Formula, Symmetry, Case, Method, Remark, "Formation energy above that of the most favorable B site, at the Si-rich extreme where the formation energy of a native defect falls to zero [eV]"
NbSi2, P6222, off-center B on Nb's site, DFT-PBEsol, "not checked against measurements; only metastable, as the same atoms are lower as a pair", 0.82